DFT results

Q: What does HSE06 give for Na2Al2ZrS6 in C2/m?
A: The calculated minimum direct band gap is 2.77 eV and the calculated SOC-corrected band gap is 2.42 eV.